Computed values

Crystal & Symmetry & Case & Functional & Remark & Result \\
\hline
HfZrO4 & Pc & interstitial O next to interstitial O, polar orthorhombic phase, Hf and Zr in alternate (001) planes, charge -1, spin 1/2, about C1 symmetry, nucleus: Zr with 9 O at 2.04 to 2.82 Å, 2.1 Å from the atom with the most spin & hybrid DFT (HSE06) & this charge is never the stable one & quadrupolar coupling constant of ⁹¹Zr 29.9 MHz; η_EFG 0.80; N↑ − N↓ in the atom's Voronoi cell -0.015 electrons; s-projected spin magnetization within the atom's PAW sphere -0.003 electrons; integrated p spin density inside the atomic PAW sphere -0.001 electrons; d-projected spin magnetization within the atom's PAW sphere -0.012 electrons \\
baddeleyite (ZrO2) & - & H_i–H_i center, charge +1, spin 1/2, about C1 symmetry, nucleus: Zr with 7 O at 2.04 to 2.32 Å, 4.0 Å from the atom with the most spin & PBEsol on HSE06 geometries & not checked against measurements; this charge is never the stable one & quadrupolar coupling constant of ⁹¹Zr -28.0 MHz \\